Computed values

compound, symmetry, system, theory, remark, result, measured
KLi2AsBr6, R-3, -, PBEsol, -, atomic volume 30.1 A^3/atom, -
WAlO₄, P2₁/c, "(010)-oriented surface, d_slab = 6.8 Å", HISS, -, average DOS within approximately ±0.2 eV of the Fermi level 0.377 states/eV per atom, -
TiTe, Pnma, "(001) surface, 10.0 Å film", HISS+SOC, -, work function 4.11 eV, -
Ga4BAs4Sb, R3m, "neutral As vacancy (site 1 of 4), 40-atom cell", LDA, doubtful, net spin magnetic moment per cell 0.000 μB; highest spin moment of any atom 0.000 μB, -
Ag₃MnF₇, -, "slab model of the (010) surface, ~11 Å thick, indexed on the ordered crystal's axes", HSE06, -, magnetization M 0.27 μ_B/atom, -
ZrPd6Au2, C2/m, -, r²SCAN, -, E_form -0.44 eV/atom, -
Ti₃SnO, Cmcm, -, PBEsol, -, average DOS within approximately ±0.4 eV of the Fermi level 0.786 states/eV per atom, -
Fr₂ZnTe₂, C2/c, "Bi atom occupying a Te lattice site (Bi_Te), 1/12 substitution", LDA, -, net spin magnetic moment per cell 1.002 μB; highest spin moment of any atom 0.426 μB, -
GaSc₂N₃, Imm2, -, PBEsol, doubtful: it relaxed to a cell whose proportions differ from the given one's by over 8%, harmonic mean of the directional hole effective masses 2.561 m0, -
orthorhombic barium titanium oxide, -, "Zr atom occupying a Ti lattice site (Zr_Ti), dopant: Zr, 12.5%", HSE06, -, calculated width of the largest electronic gap close to EF 3.923 eV; calculated gap between the highest occupied and lowest unoccupied levels 3.923 eV, "undoped BaTiO3 (tetragonal, P4mm): band gap 3.2 eV (approximate)"
La₂CoRh₃Pt₆, C2/m, -, r²SCAN, not the ground state, avg. distance from Rh to its 8 NNs 2.661 Å; avg. distance from Co to its 8 NNs 2.633 Å, -
silver gallium ditelluride, P2₁/c, "(010)-oriented surface, d_slab = 12.2 Å", LDA, -, IP 5.36 eV, -
InGa₃N₂Sb₂, Cm, -, PBEsol, -, bulk modulus B0 80 GPa, -
Sc₄PtIn₃, P4/mmm, "(110)-oriented surface, d_slab = 9.1 Å", HSE06, -, work function 3.69 eV, -
In3Ga3P4As2, Pmm2, "neutral In vacancy (next to 2 As and 2 P), 24-atom cell, from the pure elements", MACE-MPA-0 (machine-learned potential), -, ΔEf 2.13 eV, -
VS2, Cmce, "sheet, 2 layers", LDA, -, average DOS within approximately ±0.2 eV of the Fermi level 0.992 states/eV per atom; highest spin moment of any atom 0.010 μB, -
thallium cobalt trichloride, P6₃/mmc, "neutral O interstitial (Oᵢ), 30-atom supercell", PBEsol, -, average DOS within approximately ±0.4 eV of the Fermi level 0.635 states/eV per atom; spin polarisation in the vicinity of the Fermi level -64.86 %; net spin magnetic moment per cell 17.99 μB; highest spin moment of any atom 2.416 μB, -
Be₂Zr, P6/mmm, "(101̄1)-oriented surface, d_slab = 9.2 Å", r²SCAN, "doubtful: the cells may differ in a second way, such as a distortion that only some of them made, so their differences needn't come from the stated change", surface formation energy 1.85 J m⁻², -
InNO₂, P3₁21, -, rSCAN, -, harmonic mean of the directional hole effective masses 0.806 m0, -
YNbSi, P4/nmm, "(100)-oriented surface, d_slab = 13.9 Å", PBEsol, -, surface formation energy 1.96 J m⁻², -
Ba2CdBi2, Cmc21, -, MACE-MPA-0 (machine-learned potential), -, bulk modulus B0 22 GPa, -
Ru₂Si, Pnma, "Ag atom occupying a Si lattice site (Ag_Si), 1/8 substitution", GAM, -, average DOS within approximately ±0.4 eV of the Fermi level 0.968 states/eV per atom, -
ZnPb₃S₄, Pm3̄m, -, HSE06, doubtful: it includes the strain energy of another functional's geometry, E_form -0.42 eV/atom, -
Cd2Sn2Bi3Sb, C2, -, PET-MAD-S 1.6 (machine-learned potential), -, E_form 0.01 eV/atom, -